First-principles data

Σ5 (310)[001] symmetric tilt coincidence-site-lattice boundary in CsCl-type NiAl with Cu occupying the Ni site, most stable site, solute coverage of 1 atom per 0.78 nm² by r2SCAN -> shortest Cu-Ni distance from the solute 2.35 Å, shortest Cu-Al distance from the solute 2.48 Å, Voronoi volume V$_{V}$ of solute Cu 13.1 Å^3